## perovskite SrIrO3 (space group Pnma)
LDA results
remark: doubtful: it includes the strain energy of another functional's geometry
ΔEf: -2.1 eV per atom

## Zr2TaSe4STe (space group Cm)
rev-vdW-DF2 results
remark: doubtful: it includes the strain energy of another functional's geometry
ΔEf: -1.2 eV per atom

## BaSr2CaSb2O (space group I4mm)
LDA results
ΔEf: -1.7 eV per atom

## Mg4IrPdIn2 (space group P-6m2)
OFR2 results
remark: doubtful: it includes the strain energy of another functional's geometry
ΔEf: -0.4 eV per atom

## La3CrAl3Ge2 (space group P-62m)
rMS-RPBEl results
remark: doubtful: it includes the strain energy of another functional's geometry
ΔEf: -0.6 eV per atom

## Li3Hg2In3Se8 (space group P-4)
LDA results
remark: doubtful: it includes the strain energy of another functional's geometry
ΔEf: -0.7 eV per atom

## MgAgSn (space group I4/mmm)
OFR2 results
remark: doubtful: it includes the strain energy of another functional's geometry
ΔEf: -0.1 eV per atom

## α-WO3 (space group P4/nmm)
LDA results
remark: doubtful: it includes the strain energy of another functional's geometry
ΔEf: -2.5 eV per atom
experiment: WO3 (monoclinic, P21/c): formation enthalpy -842.7 kJ/mol (298 K)